formula; system; functional; remark; soft-mode frequency along a [cm-1]; soft-mode frequency along b [cm-1]; soft-mode frequency along c [cm-1]; soft-mode share of the ionic permittivity along a; soft-mode share of the ionic permittivity along b; soft-mode share of the ionic permittivity along c
Er-substituted CaTiO3 perovskite (2 Er replacing Ti, 1 O vacancy, 8-f.u. cell); lowest-energy configuration found, zero stress, space group P1, pseudocubic axes with a ≤ b ≤ c; LDA; "the same calculation in r2SCAN+rVV10 missed its lab check; the cell is polar, so this may be a frozen ferroelectric's response"; 121; 82; 77; 0.08; 0.07; 0.07
rock-salt MgO:Ti,Li with 1 Ti_Mg and 2 Li_Mg in 16 formula units; minimum-energy configuration among those sampled, fully optimized, I4/mmm symmetry, a ≤ b ≤ c in pseudocubic notation; r2SCAN+rVV10; this method missed its lab check; 263; 276; 276; 0.13; 0.12; 0.12